With r²SCAN, we obtain for substitutional Co on the Al site at the Σ5 (310)[001] symmetric tilt grain boundary in L1₂-ordered Al<sub>3</sub>Sc (Al substitutional site, 0.9 Å off the boundary plane, 1 solute/1.06 nm²) (remark: not checked against measurements) an impurity segregation energy with respect to a substitutional lattice site in bulk Al<sub>3</sub>Sc (negative if bound) of -1.34 eV. With RPBE, we obtain for Sc-site Ru at the commensurate Al<sub>3</sub>Sc(111)/TaN(0001) heterointerface, with TaN in the WC structure type and Ta-terminated (1 solute per 0.87 nm², 1:4 surface unit cell match, twist angle 0°, TaN strain -1.6% and -1.6%) (remark: not checked against measurements; an idealized interface, with no sites tried inside the TaN) an impurity segregation energy at the most favourable site with respect to a substitutional lattice site in bulk Al<sub>3</sub>Sc (negative = exothermic) of -0.85 eV. Calculations on Mn_Al at the CSL interface between Al<sub>3</sub>Sc(111) and 3C-SiC(111) with Si termination of the 3C-SiC (solute on the most open Al site, one per 1.16 nm², 4:13 cell match, 13.9° rotation, SiC strain 4.1% and 4.1%) with r²SCAN (remark: not checked against measurements; an idealized interface, with no sites tried inside the SiC) yield an impurity segregation energy with respect to a substitutional lattice site in bulk Al<sub>3</sub>Sc (negative if bound) of -0.09 eV. Calculations on Mn substituting for Al at the coincidence interface of Al3Sc(111) with Ti-terminated TiN(111) (one solute atom per 0.87 nm², matched at 1:4 surface cells, rotated by 0°, TiN strained by -3.4% and -3.4%) with r²SCAN (remark: not checked against measurements; an idealized interface, with no sites tried inside the TiN) yield an impurity segregation energy at the most favourable site with respect to a substitutional lattice site in bulk Al<sub>3</sub>Sc (negative = exothermic) of 0.10 eV. With r²SCAN, we obtain for Cu incorporated on an interfacial Sc lattice site in a commensurate Al<sub>3</sub>Sc(111)/Ru(0001) heterostructure (most strongly compressed Sc site, area per solute 0.87 nm², surface cells matched 3:13, θ = 16.1°, ε(Ru) = 2.7% and 2.7%) (remark: not checked against measurements; an idealized interface, with no sites tried inside the Ru) an impurity segregation energy with respect to a substitutional lattice site in bulk Al<sub>3</sub>Sc (negative if bound) of -0.94 eV.